{"formula": "Ba2NiZn", "sg": "R3m", "case": "(11-20) surface, 8.7 Å film", "xc": "DFT-PBEsol", "near-Fermi-level density of states (DOS, window half-width ≈ 0.2 eV) [states/eV per atom]": 0.809}
{"formula": "tetragonal Sc2ZrAl5 intermetallic", "sg": "I4/mmm", "xc": "DFT-PBEsol", "near-Fermi-level density of states (DOS, window half-width ≈ 0.2 eV) [states/eV per atom]": 0.541, "shear modulus (VRH average) [GPa]": 73.83, "modulus of elasticity (Hill average) [GPa]": 175.6, "elastic tensor component C11 [GPa]": 175.3, "elastic tensor component C12 [GPa]": 50.43, "elastic tensor component C13 [GPa]": 51.96}
{"formula": "tetragonal Ni2AgAl3 intermetallic", "sg": "P4/mmm", "xc": "mBEEF", "near-Fermi-level density of states (DOS, window half-width ≈ 0.2 eV) [states/eV per atom]": 0.299}
{"formula": "tetragonal LaAu2GaSn intermetallic", "sg": "P4/nmm", "xc": "DFT-PBEsol", "near-Fermi-level density of states (DOS, window half-width ≈ 0.2 eV) [states/eV per atom]": 0.372}
{"formula": "cubic scandium indium nitride Sc6In2N", "sg": "Fm-3m", "xc": "HISS", "near-Fermi-level density of states (DOS, window half-width ≈ 0.2 eV) [states/eV per atom]": 0.865}
{"formula": "Pd4Au3Sn", "sg": "I4/mmm", "case": "(100) surface, 10.4 Å film", "xc": "r2SCAN+D3(BJ)", "near-Fermi-level density of states (DOS, window half-width ≈ 0.2 eV) [states/eV per atom]": 0.303}
{"formula": "tetragonal Ti3Ni5 intermetallic", "sg": "P4/mmm", "xc": "WC", "near-Fermi-level density of states (DOS, window half-width ≈ 0.2 eV) [states/eV per atom]": 0.641}
{"formula": "monoclinic manganese tin sulfide MnSnS4", "sg": "P2/m", "xc": "rVV10", "near-Fermi-level density of states (DOS, window half-width ≈ 0.2 eV) [states/eV per atom]": 0.174, "DOS spin polarization near EF [%]": -17.52, "shear modulus (VRH average) [GPa]": 22.30, "modulus of elasticity (Hill average) [GPa]": 56.88, "highest spin moment of any atom [μB]": 2.837, "Poisson's ratio νH in the Hill approximation": 0.275}
{"formula": "orthorhombic Cu2AlTeSe2", "sg": "Cmc21", "case": "(100) surface plane, 17.7 Å thick", "xc": "MVS", "near-Fermi-level density of states (DOS, window half-width ≈ 0.2 eV) [states/eV per atom]": 0.645}
{"formula": "tetragonal Hf2PdCu2 intermetallic", "sg": "P4/mbm", "case": "(101) surface plane, 12.3 Å thick", "xc": "vdW-DF", "near-Fermi-level density of states (DOS, window half-width ≈ 0.2 eV) [states/eV per atom]": 0.843}
{"formula": "ScAuSn intermetallic", "case": "film, in (10-10) orientation,, ~8 Å thick, indexed on the ordered crystal's axes, outermost Au replaced by Ag", "xc": "DFT-r2SCAN", "near-Fermi-level density of states (DOS, window half-width ≈ 0.2 eV) [states/eV per atom]": 0.591}
{"formula": "orthorhombic scandium silicide Sc2Si3", "sg": "Fdd2", "xc": "DFT-HSE06", "near-Fermi-level density of states (DOS, window half-width ≈ 0.2 eV) [states/eV per atom]": 0.303}
{"formula": "ScHfAg intermetallic", "case": "film, in (001) orientation,, film thickness ca. 12 Å, Miller indices {001} referred to the underlying tetragonal lattice", "xc": "DFT (LDA)", "near-Fermi-level density of states (DOS, window half-width ≈ 0.2 eV) [states/eV per atom]": 1.686}
{"formula": "tetragonal LaRhNiGa2 intermetallic", "sg": "P4/nmm", "case": "(100) surface plane, 8.5 Å thick", "xc": "r2SCAN+rVV10", "near-Fermi-level density of states (DOS, window half-width ≈ 0.2 eV) [states/eV per atom]": 0.678}
{"formula": "TaMo", "sg": "C2/m", "case": "(100) surface, 4.0 Å film", "xc": "DFT (LDA)", "near-Fermi-level density of states (DOS, window half-width ≈ 0.2 eV) [states/eV per atom]": 1.278}
{"formula": "monoclinic Ca5Pd2 intermetallic", "sg": "C2/c", "case": "(001) surface plane, 11.3 Å thick", "xc": "r2SCAN+D3(BJ)-ATM", "near-Fermi-level density of states (DOS, window half-width ≈ 0.2 eV) [states/eV per atom]": 0.591}